a-In-Ga-O (cation ratio In:Ga = 1:5), Ga atom (bonded to 4 O; 3.71 Å from the defect) at an O vacancy (charge +2; the missing O was bonded to 1 In and 2 Ga; nearest metals Ga at 1.9 Å, In at 2.2 Å, Ga at 2.3 Å, Ga at 3.2 Å and Ga at 3.3 Å) | r2SCAN (remark: not checked against measurements; a learned potential made the glass; without the cell's charged background, about 0.2 eV higher per unit of positive charge; with the core hole its sign may differ) | Ga 1s XPS binding energy shift (initial-state approximation) referenced to the mean of all Ga sites in the defect-free film -0.03 eV | initial-state Ga 1s core-level binding energy shift relative to the same atom in the defect-free structure 0.15 eV
a-In-Ga-O (cation ratio In:Ga = 1:2), Ga atom (neighbours O at 1.89, 1.96, 2.00 and 2.01 Å; H at 1.63 Å; nearest metal Ga at 2.96 Å; 1.63 Å from the defect) at interstitial H (charge -1; as H on metal; nearest metals Ga at 1.6 Å, Ga at 1.8 Å, Ga at 2.9 Å, Ga at 3.1 Å and In at 3.2 Å) | r2SCAN (remark: not checked against measurements; a learned potential made the glass; usually not the lowest form at this charge; includes a lasting rearrangement of the glass; without the cell's charged background, about 0.2 eV higher per unit of positive charge; with the core hole its sign may differ) | Ga 1s XPS binding energy shift (initial-state approximation) referenced to the mean of all Ga sites in the defect-free film 0.07 eV | initial-state Ga 1s core-level binding energy shift relative to the same atom in the defect-free structure -0.20 eV